First-principles data

compound & system & theory & remark & segregation energy relative to a substitutional site in bulk TiSi$_2$ (negative = favorable segregation) [eV] \\
\hline
Ru substituting for Si at the (131) twin boundary in C54 TiSi2 & substituting for Si 1.8 Å from the boundary plane, one solute atom per 0.73 nm², with a the shortest axis and c the longest & DFT-r2SCAN & not checked against measurements & -0.45 \\